Calculated properties

Compound  Symmetry  Theory  Result
Y₃Cu₅Al₆  Pmmn  r²SCAN  average net Bader charge per Y atom 1.61 e; average net Bader charge per Cu atom -1.80 e; average net Bader charge per Al atom 0.70 e
VMnCAs  P3̄m1  r²SCAN  average net Bader charge per V atom 1.35 e; average net Bader charge per Mn atom 1.06 e; average net Bader charge per C atom -1.61 e; average net Bader charge per As atom -0.80 e
Ti3RhSi3  Cmcm  r²SCAN  average net Bader charge per Ti atom 1.35 e; average net Bader charge per Rh atom -1.62 e; average net Bader charge per Si atom -0.81 e
C₂₂H₂₆F₄I₂N₄O₂  P1̄  r²SCAN+rVV10  average net Bader charge per C atom 0.38 e; average net Bader charge per H atom 0.07 e; average net Bader charge per O atom -1.26 e; average net Bader charge per N atom -1.31 e; average net Bader charge per I atom 0.17 e; average net Bader charge per F atom -0.68 e
C₁₂H₁₅Cl₃NO₅P  P2₁  r²SCAN+rVV10  average net Bader charge per C atom 0.30 e; average net Bader charge per H atom 0.07 e; average net Bader charge per P atom 3.60 e; average net Bader charge per O atom -1.31 e; average net Bader charge per N atom -1.22 e; average net Bader charge per Cl atom -0.16 e
Ca₂YBiO₆  R3  r²SCAN  average net Bader charge per Ca atom 1.60 e; average net Bader charge per Y atom 2.23 e; average net Bader charge per Bi atom 2.58 e; average net Bader charge per O atom -1.33 e
kesterite Ag₂ZnGeS₄  I4̄  r²SCAN  average net Bader charge per Ag atom 0.45 e; average net Bader charge per Zn atom 0.97 e; average net Bader charge per Ge atom 1.43 e; average net Bader charge per S atom -0.83 e
Pr₃PtI₃  I4₁32  r²SCAN+rVV10  average net Bader charge per Pr atom 1.56 e; average net Bader charge per Pt atom -2.41 e; average net Bader charge per I atom -0.76 e
ZrPt₂Ag  P4/mmm  r²SCAN  average net Bader charge per Zr atom 1.92 e; average net Bader charge per Pt atom -0.98 e; average net Bader charge per Ag atom 0.04 e
Ra3MnTa2O9  P-3m1  r²SCAN+U  average net Bader charge per Ra atom 1.63 e; average net Bader charge per Mn atom 1.56 e; average net Bader charge per Ta atom 2.94 e; average net Bader charge per O atom -1.37 e
FrAuBr₂Cl  I4/mmm  r²SCAN+rVV10  average net Bader charge per Fr atom 0.88 e; average net Bader charge per Au atom 0.46 e; average net Bader charge per Br atom -0.39 e; average net Bader charge per Cl atom -0.55 e
C₃H₃N₃S₃  P1̄  r²SCAN+rVV10  average net Bader charge per C atom 0.66 e; average net Bader charge per H atom 0.50 e; average net Bader charge per N atom -1.32 e; average net Bader charge per S atom 0.16 e
Y6Cu5Ga  Cmmm  r²SCAN  average net Bader charge per Y atom 1.51 e; average net Bader charge per Cu atom -1.49 e; average net Bader charge per Ga atom -1.64 e
Ge(IO₃)₄  P1̄  r²SCAN+rVV10  average net Bader charge per Ge atom 2.60 e; average net Bader charge per I atom 2.74 e; average net Bader charge per O atom -1.13 e
Mg₅Ga₂Al  P6₃/mmc  r²SCAN  average net Bader charge per Mg atom 1.41 e; average net Bader charge per Ga atom -2.66 e; average net Bader charge per Al atom -1.73 e
vanadium disulfide  R3̄m  r²SCAN+rVV10  average net Bader charge per V atom 1.58 e; average net Bader charge per S atom -0.79 e